First-principles data

At the vdW-DF3-opt2 level, the neutral Rb_Cs defect in ordered Cs₀.₂₅Rb₀.₂₅K₀.₅Cl (P2/m, #10) (periodic cell with 32 atoms) shows a computed maximum gap around the Fermi energy of 4.789 eV and a computed energy separation between the highest filled and lowest empty states of 4.789 eV.

At the GW (G0W0 from r²SCAN) level, SrMg2CrN4 (Pmn21) shows a computed maximum gap around the Fermi energy of 3.270 eV and a computed energy separation between the highest filled and lowest empty states of 3.270 eV.

According to HSEsol, the neutral V_S defect in SrTlSCl (R3m, #160) (periodic cell with 28 atoms) has a computed maximum gap around the Fermi energy of 1.993 eV and a computed energy separation between the highest filled and lowest empty states of 1.272 eV.

At the HSE level, Be substituting for Cd in ilmenite CdSnO3 (R-3) (1 in 8) shows a computed maximum gap around the Fermi energy of 2.959 eV and a computed energy separation between the highest filled and lowest empty states of 2.959 eV. In experiments on undoped CdSnO3 (ilmenite, R-3), the band gap is 3.07 eV.

According to r²SCAN, Hf₂Sn₂Ge₄SO₁₅ (Cm, #8) (dopants close together) (remark: doubtful: the cells may differ in a second way, such as a distortion that only some of them made, so their differences needn't come from the stated change) has a computed maximum gap around the Fermi energy of 1.598 eV and a computed energy separation between the highest filled and lowest empty states of 1.598 eV.

According to GGA-PBEsol, HfSi₂O₆ (C2/c, #15) has a computed maximum gap around the Fermi energy of 5.574 eV and a computed energy separation between the highest filled and lowest empty states of 5.574 eV.

At the PBE0 level, La₃FeO₆ (Cmc2₁, #36) shows a computed maximum gap around the Fermi energy of 5.039 eV, a computed energy separation between the highest filled and lowest empty states of 5.039 eV and a maximum atom-resolved spin moment of 3.740 μ_B.

According to mBEEF, the Cl_Sb defect in aluminum antimonide (1-in-16 replacement) has a computed maximum gap around the Fermi energy of 1.120 eV and a computed energy separation between the highest filled and lowest empty states of 0.298 eV. As measured, undoped AlSb (zincblende, F-43m) has a band gap of 1.6 eV (0 K).